Simulation summary

Calculations on a (100)-oriented surface of CoZr3Ge2 in Pnma (t_film = 5.3 Å) with r2SCAN yield a density of states within about 0.2 eV of the Fermi energy of 0.900 states/eV per atom.
With SCAN+rVV10, we obtain for the (001) surface of Hf4TaN4 in I4/m (4.5 Å film) a density of states within about 0.2 eV of the Fermi energy of 0.462 states/eV per atom.
Calculations on a (11-20)-oriented surface of Sc4C2SbTe in P-6m2 (t_film = 3.4 Å) with r2SCAN (remark: doubtful) yield a density of states within about 0.2 eV of the Fermi energy of 0.082 states/eV per atom.
With r2SCAN, we obtain for a (11-20)-oriented surface of Ni2Y2Te in P-6m2 (t_film = 4.0 Å) a density of states within about 0.2 eV of the Fermi energy of 0.666 states/eV per atom.
Calculations on the (001) surface of BaIr2 in P4332 (6.7 Å film) with r2SCAN yield a density of states within about 0.2 eV of the Fermi energy of 0.589 states/eV per atom.
With PBEsol, we obtain for a (001)-oriented surface of In2CuAu8 in Immm (t_film = 5.9 Å) (remark: doubtful) a density of states within about 0.2 eV of the Fermi energy of 0.295 states/eV per atom.
Calculations on the (11-20) surface of GaAl5 in P-6m2 (5.7 Å film) with HISS+SOC yield a density of states within about 0.2 eV of the Fermi energy of 0.305 states/eV per atom.
With r2SCAN, we obtain for a (001)-oriented surface of Zr8Si in I4/mmm (t_film = 4.2 Å) a density of states within about 0.2 eV of the Fermi energy of 1.143 states/eV per atom.
With r²SCAN+rVV10, we obtain for a (110)-oriented surface of CdCoMnSi in P4mm (t_film = 3.9 Å) a density of states within about 0.2 eV of the Fermi energy of 0.811 states/eV per atom, a spin polarisation of the electronic states near the Fermi level of -42.78 % and a maximum atom-resolved spin moment of 3.778 μ_B.
With HISS, we obtain for a thin film exposing the (10-11) face of Zn2Sr (roughly 14 Å in thickness, outermost Sr sites occupied by Ba) a density of states within about 0.2 eV of the Fermi energy of 0.797 states/eV per atom.
Calculations on a (001) film of Ta4NbC5 (about 9 Å thick, with Hf for the outermost Ta) with PBEsol yield a density of states within about 0.2 eV of the Fermi energy of 0.188 states/eV per atom.
With HSE06, we obtain for a (010)-oriented surface of Al4CuPdY2 in Amm2 (t_film = 4.2 Å) a density of states within about 0.2 eV of the Fermi energy of 0.442 states/eV per atom.
With PBEsol, we obtain for a (11-20)-oriented surface of V2CSn MAX phase in P6_3/mmc (t_film = 6.2 Å) a density of states within about 0.2 eV of the Fermi energy of 0.930 states/eV per atom.
Calculations on the (010) surface of CoPt2Ge4 in C2/m (8.3 Å film) with r²SCAN+rVV10 yield a density of states within about 0.2 eV of the Fermi energy of 0.471 states/eV per atom.
Calculations on a (010)-oriented surface of Cu5Ag in Cmmm (t_film = 10.9 Å) with PBEsol (remark: doubtful) yield a density of states within about 0.2 eV of the Fermi energy of 0.275 states/eV per atom.
Calculations on Cu2PdSc2 in P4/mbm with r2SCAN yield a density of states within about 0.2 eV of the Fermi energy of 0.761 states/eV per atom.